DD-PBE0 on HSE06 geometries predicts that the zirconium-vacancy pair (Zr_Al–Va_N) in wurtzite AlN [P6_3mc] (charge -1, spin 1/2, about Cs symmetry, nucleus: Al with 4 N at 1.87 to 1.90 Å, 5.3 Å from the atom with the most spin, mean of 2 alike) (remark: the isotropic part lacks core polarization) has an isotropic ²⁷Al hyperfine coupling a of 28.0 MHz and an axial ²⁷Al hyperfine coupling b (A∥ = a + 2b) of 1.86 MHz.